Calculated properties

| Compound | Symmetry | Case | Theory | Remark | Result |
|---|---|---|---|---|---|
| Ga2AlAs3 | Cc | - | DFT (r2SCAN) | - | formation energy -0.50 eV per atom |
| Al₃CuLa₃Si₂ | #157 | neutral vacant aluminum site (Va_Al), 27-atom cell, from the pure elements | r2SCAN+D3(BJ)-ATM | - | formation energy 1.28 eV |
| RaAs₂O₆ | #162 | (101̄1) surface plane, 7.0 Å film | hybrid DFT (HSE06) | - | computed band gap 5.04 eV |
| In₇Te₁₀ | #155 | substitutional copper on the indium site (Cu_In) (site 3 of 3), 1 in 14 | DFT-LDA | - | computed widest gap near the Fermi level 0.827 eV; computed gap between filled and empty levels 0.827 eV |
| ScClI₂ | #12 | ultrathin sheet, 1 layer | rVV10 | - | ionization potential 6.48 eV |
| FeCoPI | Pmm2 | sheet, 1 layer | r2SCAN+rVV10 | - | cleavage energy 0.59 J/m² |
| Cu₃Ag₂Co₂ | #12 | (001) surface plane, 11.8 Å film | optPBE-vdW | doubtful: it includes the strain energy of another functional's geometry | surface energy 1.11 J/m² |
| CdRb₂Cl₂Br₂ | #139 | (100) surface plane, 10.4 Å film | r2SCAN+D4 | - | surface energy 0.23 J/m² |
| Ag8In | I4/mmm | (001) surface, 6.2 Å film | r2SCAN+SOC | - | work function 4.23 eV |
| ordered Sn₀.₅Ge₀.₅S₀.₅Te₀.₅ | #6 | - | r2SCAN+rVV10 | - | hole mass (harmonic mean over directions) 0.264 m_e |
| W₅V₈ | #166 | neutral vacant tungsten site (Va_W) (6-fold site), 52-atom cell, V-rich | hybrid DFT (HSE06) | doubtful: it includes the strain energy of another functional's geometry | formation energy 2.56 eV |
| Sc₅SiSe₄ | #87 | (100) surface plane, 8.6 Å film | HSEsol | doubtful | work function 3.04 eV |